a-InGaZnO (In:Ga:Zn = 1:4:1), In atom (bonded to 5 O at 2.01 to 2.19 Å), defect-free, melt-quenched sample 3 by HSE06 on r2SCAN geometries (remark: such values missed their lab check, which had only other elements; a learned potential made the glass) → ¹¹⁵In quadrupolar coupling constant C_Q 298 MHz